1. a Si dangling bond (backed by three O) with added H near the interface of SiO2 on Si(001) (model 4), 3.3 Å into the amorphous SiO2 from interface 1: HISS (remark: one site in one model; its depth differs with its charge; a lower structure may be missing; the same calculation in HSE06 missed its lab check) passivation reaction energy (negative if exothermic) exchanging atoms with H2 molecules (Fermi level at mid-gap of Si) -1.79 eV
2. vapor-phase SiF2 insertion into a bond of SiH2Cl2 producing SiH2ClSiClF2: transition-state theory with Eckart tunneling on PBE0-D3(BJ)//ωB97X-D3(BJ) (remark: the same calculation in ωB97M-V missed its lab check on rates; may be far slower at low pressure) log10 of the rate constant in cm³ molecule⁻¹ s⁻¹ (100 °C, high-pressure limit) -19.9, log10 of the rate constant in cm³ molecule⁻¹ s⁻¹ (200 °C, high-pressure limit) -18.8, log10 of the rate constant in cm³ molecule⁻¹ s⁻¹ (300 °C, high-pressure limit) -18.0, log10 of the rate constant in cm³ molecule⁻¹ s⁻¹ (400 °C, high-pressure limit) -17.4
3. Rh (No. 225), free-standing (100) nanofilm (thickness 0.76 nm), slab of 4 atomic layers, ordered N adlayer (6.9 atoms/nm²) on the top surface: RPBE on rescaled r²SCAN geometries (remark: this method missed its lab check on elements' work functions) work function (mean of the top and bottom faces) 5.07 eV
4. the gas-phase dissociation IrCp(CO)2 → IrCp(CO) + CO: PBE0-D3(BJ)//ωB97X-D3(BJ) (remark: not checked against measurements; a ground state's spin is unsure) bond dissociation energy at 0 K 3.10 eV